Er2AlSi2 in Immm; r2SCAN meta-GGA; mean ε2 over 800–2500 nm (interband only, no Drude term): 18
YNi3Si3 in I4/mmm; r2SCAN meta-GGA; mean ε2 over 800–2500 nm (interband only, no Drude term): 22